Q: What does ωB97M-V//r2SCAN+rVV10 give for the reaction OH* + N2H4 → NHNH2* + H2O (surface group's replacement) on hexagonal wurtzite ZnO(0001) surface hydroxylated with 5.6 bridge-bonded OH per nm² (periodic surface cell, 1.08 nm²) (remark: not checked against measurements; the polar slab has an unscreened field; the product isn't quite the equation's)?
A: The reaction energy after desorption of the gaseous product, relative to the separated reactants is -0.13 eV, the energy of the adsorbed products relative to the separated reactants, before desorption is -1.20 eV and the E$_{des}$ of the gaseous product is 1.07 eV.

Task: estimate the rev-vdW-DF2 result for the reaction Al(dmap)(CH3)2* → Al(dmap)(CH3)* + CH3* on Al-terminated Ni2Al3(10-11) (dmap: 1-dimethylamino-2-propoxide) (remark: this method puts whole depositions too far uphill).
Answer: ΔE$_{rxn}$ (species adsorbed separately) -0.75 eV

Q: What does r2SCAN+rVV10//rev-vdW-DF2 give for the reaction CH3OH* → CH3* + OH* on Rh(111) precovered with 2.5 Me-amd per nm² (1.57 nm² cell, Me-amd: N,N'-dimethylacetamidinate) (remark: not checked against measurements; the slab's lower magnetic state isn't used)?
A: The ΔE$_{rxn}$ (species adsorbed separately) is -0.38 eV.

Q: What does HSE06-D3(BJ)//r2SCAN+rVV10 give for the reaction O-H* + AsCl3 → O-AsCl2* + HCl (first ligand exchange) on hydroxylated m-HfO$_2$($\bar{1}$11) with 2.3 terminal and 2.3 bridging OH per nm² (slab area 1.31 nm² per cell) (remark: not checked against measurements; the reference surface relaxed to a lower form; the surface rearranged as it relaxed)?
A: The ΔE from infinitely separated reactants to infinitely separated products is -0.89 eV, the energy of reaction ΔE$_r$ at the most favourable site studied (reactants and products both separated) is -1.00 eV, the reaction energy ΔE$_r$ before product desorption, referenced to the separated reactants is -1.32 eV and the desorption energy E$_{des}$ of the gaseous product is 0.43 eV.

Task: estimate the r2SCAN+rVV10//rev-vdW-DF2 result for the reaction Ru(Me-amd)(CO)2* → Ru(CO)2* + Me-amd* on Al/Ru-terminated RuAl(110) (Me-amd: N,N'-dimethylacetamidinate) (remark: this method puts whole depositions too far uphill; the slab's lower magnetic state isn't used).
Answer: ΔE$_{rxn}$ (species adsorbed separately) -0.05 eV

Q: What does r2SCAN+rVV10//rev-vdW-DF2 give for the reaction CH3OH* → CH3* + OH* on Mo(110) precovered with 2.3 (EtCp) per nm² (1.75 nm² cell) (remark: not checked against measurements)?
A: The ΔE$_{rxn}$ (species adsorbed separately) is -2.25 eV.

Task: estimate the r2SCAN+rVV10//rev-vdW-DF2 result for the surface step SiHOC(CH$_3$)(CHC(CH$_3$)(O))* → SiOC(CH$_3$)(CHC(CH$_3$)(O))* + H* on the Ru(10$\bar{1}$1) surface (remark: not checked against measurements).
Answer: ΔE$_{rxn}$ (species adsorbed separately) -0.78 eV

Q: What does r2SCAN+rVV10//rev-vdW-DF2 give for SiH$_2$Cl$_2$(ads) → SiHCl$_2$(ads) + H(ads) on Si-terminated Mo$_3$Si(110), PF$_3$-precovered at 3.7 nm⁻² (cell cross-section 1.35 nm^2) (remark: not checked against measurements; the layer rearranges into a higher form than its reference, and a lower one may exist; an adsorbed state may be short-lived)?
A: The ΔE$_{rxn}$ (species adsorbed separately) is -0.18 eV.

Task: estimate the r2SCAN+rVV10 result for the reaction Si-C + CH3OH → Si-OCH3 + H-C of one molecule with one Si-C bond in amorphous Si-O-C network in which 9% of the atoms are C and none are H (model stoichiometry Si$_{42}$C$_{10}$O$_{64}$) (local environment of one typical 1.95 Å bond: 2 O and 2 C around the attacked Si, 4 Si around the leaving C, whose remaining bonds make 96°, 103° and 127° with that bond) (remark: this method missed its lab check on reaction energies; the glass is a bond-switching model).
Answer: reaction energy relative to the gas-phase molecule and the pristine glass (negative = exothermic) 0.73 eV

Task: estimate the rev-vdW-DF2 result for the reaction HfHCpCl* → HfCpCl* + H* on Hf/N-terminated HfN(100) (remark: this method puts whole depositions too far uphill).
Answer: ΔE$_{rxn}$ (species adsorbed separately) 0.62 eV

Q: What does PBE0-D3(BJ) on r2SCAN+rVV10 geometries give for the reaction Sn-O + HCl → Sn-Cl + H-O of one molecule with one Sn-O bond in SnO$_2$ glass (lowest value found among bonds of this type) (remark: the same calculation in r2SCAN+rVV10 missed its lab check on reaction energies; a learned potential made the glass; the search is unsure in glasses with a metal; the attacked bond doesn't fully break)?
A: The reaction energy relative to the gas-phase molecule and the pristine glass (negative = exothermic) is -0.72 eV.

Q: What does RPBE//rev-vdW-DF2 give for HCO* dissociating to CO* + H* on Al/Cu-terminated η2-CuAl(001) (b < c < a) (remark: not checked against measurements)?
A: The ΔE$_{rxn}$ (species adsorbed separately) is 0.55 eV.

Task: estimate the optB88-vdW//rev-vdW-DF2 result for Ta(NH)I$_4$(a) + H(a) → Ta(NH)I$_3$(a) + HI(a) on an ε-TaN(10$\bar{1}$1) slab terminated by N atoms (remark: this method puts whole depositions too far uphill; a pose with a barely broken bond is lower).
Answer: ΔE$_{rxn}$ (species adsorbed separately) 2.21 eV

Q: What does RPBE//rev-vdW-DF2 give for the reaction CH3* → CH2* + H* on Al/Rh-terminated RhAl(110) precovered with 7.9 CH3 per nm² (1.01 nm² cell) (remark: not checked against measurements)?
A: The ΔE$_{rxn}$ (species adsorbed separately) is 0.30 eV.

Q: What does rev-vdW-DF2 give for the reaction CH3OH* → CH2OH* + H* on Al-terminated NiAl(100) (remark: not checked against measurements)?
A: The ΔE$_{rxn}$ (species adsorbed separately) is -0.63 eV.

Q: What does PBE0-D3(BJ) on r2SCAN+rVV10 geometries give for the reaction Ge-S + H2 → Ge-H + H-S of one molecule with one Ge-S bond in GeS$_2$ glass (one bond chosen for product stability, 2.14 Å long, coordination 3 S at the attacked Ge and 2 Ge at the leaving S, angle at that S 104°) (remark: the same calculation in r2SCAN+rVV10 missed its lab check on reaction energies; a learned potential made the glass; the attacked bond doesn't fully break)?
A: The reaction energy relative to the gas-phase molecule and the pristine glass (negative = exothermic) is -0.72 eV.

Q: What does RPBE//r2SCAN+rVV10 give for the etch step (*F)(*PF)GaF2 → the surface without it + GaF3(g) (GaF3 leaving; once the site has reacted with 3 F2) on bare GaP(110) (1.25 nm² cell) (remark: not checked against measurements)?
A: The reaction energy including product desorption is 0.83 eV and the desorption energy (E$_{des}$) of the gas-phase product is 0.91 eV.

Task: estimate the optB88-vdW//rev-vdW-DF2 result for the dissociation of adsorbed SiH$_2$I$_2$ into adsorbed SiHI$_2$ and adsorbed H on the Si-terminated (011) surface of IrSi (b < a < c setting) precovered with 8.9 Cl per nm² (cell cross-section 1.57 nm^2) (remark: not checked against measurements; it may split as it lands).
Answer: ΔE$_{rxn}$ (species adsorbed separately) -0.74 eV

Task: estimate the r2SCAN+rVV10//rev-vdW-DF2 result for the reaction CH3C(CH)(CH3)NH2* → CH3C(C)(CH3)NH2* + H* on W(110) (remark: not checked against measurements).
Answer: ΔE$_{rxn}$ (species adsorbed separately) -0.89 eV

Task: estimate the r2SCAN on r2SCAN+rVV10 geometries result for the reaction Si-CH3 + HBr → Si-Br + CH4 of one molecule with one Si-CH3 bond in Si$_{30}$C$_{10}$O$_{55}$H$_{30}$ supercell representing OSG (SiCOH) with 1 terminal methyl per 3 Si (for one representative 1.83 Å Si–C bond, attacked Si coordinated by 3 O and 1 C, leaving C by 3 H and 1 Si, at 110°, 110° and 112° to the breaking bond) (remark: the same calculation in r2SCAN+rVV10 missed its lab check on reaction energies; the glass is a bond-switching model).
Answer: energy change on reaction (starting from the free gas and the empty glass, by-product lost to the gas phase, negative if energetically favoured) -0.90 eV

Q: What does RPBE//rev-vdW-DF2 give for the reaction SiH3CH3* → CH3* + SiH3* on Si-terminated CoSi2(111) precovered with 1.3 iPr-amd per nm² (1.49 nm² cell, iPr-amd: N,N'-diisopropylacetamidinate) (remark: not checked against measurements)?
A: The ΔE$_{rxn}$ (species adsorbed separately) is 0.17 eV.

Q: What does rev-vdW-DF2 give for CHCHCCHCH* → CHCHCCHC* + H* on Si-terminated HfSi(210) (b < c < a) (remark: not checked against measurements)?
A: The ΔE$_{rxn}$ (species adsorbed separately) is 0.15 eV.

Q: What does optB88-vdW//rev-vdW-DF2 give for the reaction Ta(Cp)* → Ta* + (Cp)* on Si-terminated TaSi2(10-12) precovered with 15.7 Si per nm² (cell cross-section 1.53 nm^2) (remark: this method puts whole depositions too far uphill; the surface itself rearranges; the layer rearranges into a lower form than its reference; an adsorbed state may be short-lived; the layer has a lower arrangement that the search missed; the layer is metastable)?
A: The ΔE$_{rxn}$ (species adsorbed separately) is 0.74 eV.

Task: estimate the PBE0-D3(BJ) on r2SCAN+rVV10 geometries result for the reaction Ga-O + HF → Ga-F + H-O of one molecule with one Ga-O bond in Ga$_2$O$_3$ glass (one bond chosen for a low-lying TS, d(Ga–O) = 1.84 Å, ∠Ga–O–Ga = 94° and 118° from this bond, 4 O on the attacked Ga, 3 Ga on the leaving O) (remark: the same calculation in r2SCAN+rVV10 missed its lab check on reaction energies; a learned potential made the glass; other bonds change too; the search is unsure in glasses with a metal; the attacked bond doesn't fully break).
Answer: reaction energy relative to the gas-phase molecule and the pristine glass (negative = exothermic) -0.81 eV